First-principles data

InGaZnO₄ (IGZO) (P2/m), vacancy on the Zn sublattice, with its cations ordered, net spin 1 μB at charge -1 and 0 μB at charge -2 by DD-r²SCAN (remark: one charge is never the lowest (negative U); the carrier changes its orbital on the way; such barriers missed their lab check, and real ones can be far lower) => ΔE_b for electron capture, q = -1 (classical, from potential energy curves along the configuration coordinate) 0.22 eV, Marcus barrier height for electron trapping at the defect with charge -1 0.30 eV, E_b (Marcus), hole capture, q = -2 0.09 eV
m-hafnia, substitutional Re on the Hf site, net spin 1 μB at charge -4 and 0 μB at charge -5 by r2SCAN meta-GGA (remark: an unsure charge correction; such barriers missed their lab check, and real ones can be far lower) => ΔE_b for electron capture, q = -4 (classical, from potential energy curves along the configuration coordinate) 0.05 eV, Marcus barrier height for electron trapping at the defect with charge -4 0.05 eV
diamond cubic silicon (Fd3̄m), vacancy–Li complex (V_Si–Liᵢ), net spin 2 μB at charge +1 and 3 μB at charge 0 by r2SCAN meta-GGA (remark: the spin is unsure; such barriers missed their lab check, and real ones can be far lower) => classical hole capture barrier at charge 0 from the configuration coordinate diagram 0.04 eV
wurtzite GaN (P63mc), interstitial Ga, net spin 1 μB at charge +2 and 0 μB at charge +1 by r2SCAN meta-GGA (remark: one vibration describes it poorly; from an extrapolated curve; such barriers missed their lab check, and real ones can be far lower) => ΔE_b for electron capture, q = +2 (classical, from potential energy curves along the configuration coordinate) 0.01 eV
β-silicon nitride, interstitial Fe atom, net spin 2 μB at charge 0 and 3 μB at charge -1, in a metastable form at charge -1 by HSE06 hybrid DFT (remark: the carrier changes its orbital on the way; from an extrapolated curve; such barriers missed their lab check, and real ones can be far lower) => ΔE_b for electron capture, q = 0 (classical, from potential energy curves along the configuration coordinate) 0.23 eV, Marcus barrier height for electron trapping at the defect with charge 0 0.16 eV, E_b (Marcus), hole capture, q = -1 1.79 eV
4H-silicon carbide, Ti–vacancy complex (Ti_Si–V_C), on the hexagonal site of C and the quasi-cubic site of Si, net spin 1 μB at charge -1 and 0 μB at charge -2 by r2SCAN meta-GGA (remark: such barriers missed their lab check, and real ones can be far lower) => ΔE_b for electron capture, q = -1 (classical, from potential energy curves along the configuration coordinate) 0.01 eV, Marcus barrier height for electron trapping at the defect with charge -1 0.01 eV, E_b (Marcus), hole capture, q = -2 1.77 eV
quartz (silicon dioxide) (P3₂21), interstitial Fe atom, net spin 3 μB at charge -1 and 2 μB at charge -2, in a metastable form at charge -1 by DD-r²SCAN (remark: a real capture probably passes through an excited state; such barriers missed their lab check, and real ones can be far lower) => ΔE_b for electron capture, q = -1 (classical, from potential energy curves along the configuration coordinate) 0.03 eV, Marcus barrier height for electron trapping at the defect with charge -1 0.03 eV